Simulation summary

When LiCdInSe3 (Cm) (-1.2% biaxial strain in the (001) plane) is calculated with DFT (r2SCAN), the E<sub>strained</sub> − E<sub>unstrained</sub> is 1.338 meV per atom and the mean in-plane normal stress in the tension-positive convention is -0.665 GPa. We ran DFT-PBEsol on AgIn<sub>2</sub>PSe<sub>2</sub> (No. 119) (-1% biaxial strain in the (001) plane) and found that its E<sub>strained</sub> − E<sub>unstrained</sub> is 0.963 meV per atom and its mean in-plane normal stress in the tension-positive convention is -0.584 GPa. We ran MACE-MPA-0 (machine-learned potential) on LaBiO<sub>2</sub>Se (No. 11) (+1.5% uniaxial strain along [001]) and found that its E<sub>strained</sub> − E<sub>unstrained</sub> is 1.375 meV per atom and its uniaxial tensile stress (negative in compression) is 1.365 GPa. We ran HISS on TiMo<sub>7</sub> (No. 123) (-2% biaxial strain in the (001) plane) and found that its E<sub>strained</sub> − E<sub>unstrained</sub> is 23.08 meV per atom and its mean in-plane normal stress in the tension-positive convention is -12.20 GPa.